| formula | space group | system | functional | remark | result |
|---|---|---|---|---|---|
| trigonal Ga$_{3}$In$_{2}$YN$_{6}$ | P31m, no. 157 | - | PET-OMAD-S (machine-learned potential) | - | volume 14 Å³/atom |
| rhombohedral AgLiF$_{2}$ | R-3m, no. 166 | - | PET-MAD-S 1.6 (machine-learned potential) | - | volume 12 Å³/atom |
| InGa2PAs2 | P3m1 | - | PET-OMat-S (machine-learned potential) | - | volume 25 Å³/atom |
| tetragonal InNi$_{2}$La$_{2}$ | P4/mbm, no. 127 | neutral missing Ni atom (v$_\text{Ni}$), supercell of 30 atoms | r2SCAN | - | density of states within about 0.4 eV of the Fermi level 0.726 states/eV per atom |
| monoclinic AlIn$_{3}$Sc$_{2}$N$_{6}$ | P2/m, no. 10 | - | PET-OMat-S+D3(BJ) (machine-learned potential) | - | transverse speed of sound in a polycrystal 4.109 km/s; elastic Debye temperature 600.9 K |
| trigonal Ca$_{2}$SbCl | P3m1, no. 156 | (11-20) surface, film 4.6 angstroms in thickness | PBE | doubtful: it includes the strain energy of another functional's geometry | surface energy 0.4 J/m2 |
| rhombohedral Sn$_{3}$SSe$_{5}$ | R3, no. 146 | - | LDA | - | electron effective mass 0.27 m_e |
| monoclinic ordered Hf$_{0.75}$Zr$_{0.25}$S$_{2}$ | C2/m, no. 12 | two-dimensional (2D) nanosheet, 2-layer | PBE+D3(BJ) | - | electron affinity 5.3 eV |
| GaSbTe3 | R3m | sheet, 3 layers | LDA | doubtful | density of states within about 0.2 eV of the Fermi level 0.341 states/eV per atom |
| GeCr2SiTe6 | R3 | neutral Te interstitial, 30-atom cell | rVV10 | - | net spin moment of the cell 18 μB; largest spin moment on one atom 2.959 μB |
| trigonal WNbSe$_{2}$Te$_{2}$ | P3m1, no. 156 | - | rev-vdW-DF2 | - | lattice constant a 3.491 Å; lattice constant c 13.56 Å |
| θ-Al2Cu | I4/mcm | (101) surface, 9.4 Å film | PBEsol | - | work function 4.6 eV |